Simulation summary

| Crystal | Space group | Case | Method | Remark | Defect formation energy of dissolved Nb, chemical potentials fixed by bulk Nb and bulk Zr [eV] |
|---|---|---|---|---|---|
| ZrN | Fm-3m | Nb on Zr's site | RPBE on r2SCAN geometries | not checked against measurements | 1.49 |